First-principles data

CaBr₄ in P-1, triclinic
functional: DFT-r2SCAN
volume: 32.0 Å³/atom

WNi₆Al in P4/mmm, tetragonal, (112) surface, ISPIN = 1
functional: DFT-r2SCAN
work function: 5.06 eV

Al₆MoO₁₂ in R-3, rhombohedral
functional: r2SCAN, Reuss's bound at 300 K
Reuss bulk modulus at 300 K by r2SCAN: 229.4 GPa

MgCd₂Te₃ in Cc, monoclinic, bands: hse06, direction: fastest, kelvin: 300, field: 100, length: 50, mass: 0.16
functional: ensemble Monte Carlo (on r2SCAN's valleys corrected by HSE06, with an input set by hand)
remark: with an input chosen by hand
maximum drift velocity of electrons: 1.25 10⁷ cm/s
field at which electrons reach 90% of their maximum velocity: 24 kV/cm
field at the electrons' peak velocity: 32 kV/cm
fall of the electrons' velocity between the field of its maximum and twice that field: 31 %
drift velocity of electrons at 100 kV/cm: 0.66 10⁷ cm/s
mean energy of electrons at 100 kV/cm: 0.852 eV